Simulation summary

formula & symmetry & theory & remark & electronic DOS in a window of about ±0.4 eV centered on the Fermi energy [states/eV per atom] \\
\hline
Sr2NiCuSb2 & P-6m2 & vdW-DF2 & doubtful & 0.443 \\